DFT results

[r2SCAN meta-GGA] Cu (Fm-3m), cleavage through a sheet of interstitial H in the (111) plane, 2.01 H per nm² or 1 per 9 primitive cells of the plane, neutral cell, cut between atomic planes 2.06 Å apart: rigid separation energy (rigidly separated, far apart) = 2.938 J/m²